First-principles data

Within LAK on r2SCAN geometries, an In atom (with a share of the trapped electrons; neighbours O at 2.06, 2.11 and 2.41 Å; nearest metal Zn at 2.57 Å; 2.63 Å from the defect) at interstitial H (charge -1; as a hydroxyl; nearest metals Zn at 2.4 Å, Zn at 2.4 Å, In at 2.6 Å, Zn at 2.7 Å and Zn at 2.7 Å) in amorphous InGaZnO_x (In/Ga/Zn molar ratio 1/3/6) (remark: such values missed their lab check, which had only other elements; a learned potential made the glass; metals trap two of the electrons, and in HSE06 such forms are almost never as stable as charge +1) is found to have a ¹¹⁵In quadrupolar coupling constant C_Q of 441 MHz and an electric-field-gradient (EFG) asymmetry η of 0.03.
An In atom (bonded to 6 O; 3.56 Å from the defect) at an O vacancy (charge 0; the missing O was bonded to 2 In and 1 Ga; nearest metals Ga at 1.1 Å, In at 2.0 Å, In at 3.0 Å, Zn at 3.2 Å and In at 3.6 Å) in a-InGaZnO4 obtained at a quenching rate of 270 K ps⁻¹ was studied in r²SCAN (remark: such values missed their lab check, which had only other elements; a learned potential made the glass; includes a lasting rearrangement of the glass), where its ¹¹⁵In quadrupolar coupling constant C_Q equals -126 MHz and its electric-field-gradient (EFG) asymmetry η equals 0.36.
An In atom (with a share of the trapped electrons; neighbours O at 2.12, 2.18, 2.38 and 2.42 Å; nearest metal Ga at 2.64 Å; 2.2 Å from the defect) at an O vacancy holding one H (charge -1; as H on metal; the missing O was bonded to 1 In and 3 Ga; nearest metals Ga at 1.8 Å, Ga at 2.2 Å, In at 2.2 Å, Ga at 2.4 Å and Ga at 3.0 Å) in amorphous InGaZnO_x (In/Ga/Zn molar ratio 1/3/2) was studied in r²SCAN (remark: such values missed their lab check, which had only other elements; a learned potential made the glass; metals trap two of the electrons, and in HSE06 such forms are almost never as stable as charge +1; includes a lasting rearrangement of the glass), where its ¹¹⁵In quadrupolar coupling constant C_Q equals -311 MHz and its electric-field-gradient (EFG) asymmetry η equals 0.68.
An In atom (neighbours O at 2.04, 2.10, 2.11 and 2.34 Å; H at 1.87 Å; nearest metal In at 3.36 Å; 1.87 Å from the defect) at interstitial H (charge -1; as H on metal; nearest metals In at 1.9 Å, In at 2.0 Å, In at 2.7 Å, In at 2.9 Å and In at 3.4 Å) in amorphous In-Zn-O with In:Zn = 5:1 was studied in HSE06 on r2SCAN geometries (remark: such values missed their lab check, which had only other elements; a learned potential made the glass; usually not the lowest form at this charge; includes a lasting rearrangement of the glass), where its ¹¹⁵In quadrupolar coupling constant C_Q equals 82 MHz and its electric-field-gradient (EFG) asymmetry η equals 0.43.
An In atom (bonded to 6 O; 3.83 Å from the defect) at an O vacancy (charge +2; the missing O was bonded to 3 In and 2 Zn; nearest metals Zn at 2.2 Å, In at 2.4 Å, In at 2.4 Å, Zn at 2.4 Å and In at 2.6 Å) in amorphous In-Zn-O with In:Zn = 1:2 was studied in r²SCAN (remark: such values missed their lab check, which had only other elements; a learned potential made the glass), where its ¹¹⁵In quadrupolar coupling constant C_Q equals 66 MHz and its electric-field-gradient (EFG) asymmetry η equals 0.26.
Within r²SCAN, an In atom (bonded to 5 O at 2.05 to 2.19 Å) (the higher in coupling of 2 such) in amorphous InGaZnO_x (In/Ga/Zn molar ratio 4/1/1) (quenched sample no. 4, free of defects) (remark: such values missed their lab check, which had only other elements; a learned potential made the glass) is found to have a ¹¹⁵In quadrupolar coupling constant C_Q of 108 MHz and an electric-field-gradient (EFG) asymmetry η of 0.62.
Within r2SCAN with semicore states, an In atom (bonded to 5 O at 2.05 to 2.46 Å) in amorphous InGaZnO_x (In/Ga/Zn molar ratio 1/4/1) (quenched sample no. 1, free of defects) (remark: such values missed their lab check, which had only other elements; a learned potential made the glass) is found to have a ¹¹⁵In quadrupolar coupling constant C_Q of 197 MHz.
An In atom (bonded to 5 O at 2.04 to 2.32 Å) in amorphous In-Ga-O with In:Ga = 1:1 (quenched sample no. 2, free of defects) was studied in HSE06 on r2SCAN geometries (remark: such values missed their lab check, which had only other elements; a learned potential made the glass; the sign means little, as η is near 1), where its ¹¹⁵In quadrupolar coupling constant C_Q equals -276 MHz.